Calculations on CH2CH(ads) → C2H2(ads) + H(ads) on the Ru(0001) surface with RPBE//rev-vdW-DF2 yield an activation barrier from the adsorbed reactant of 0.43 eV.

Calculations on the reaction MoOCl4* → MoOCl3* + Cl* on Mo(110) with r2SCAN+rVV10//rev-vdW-DF2 (remark: the same calculation in rev-vdW-DF2 missed its lab check; the saddle has no imaginary mode on a rigid slab; it probably has a faster way to split; the saddle is mainly another motion than the bond's breaking) yield an activation barrier from the adsorbed reactant of 0.00 eV and an energy of the transition state relative to the gas-phase reactant of -6.80 eV.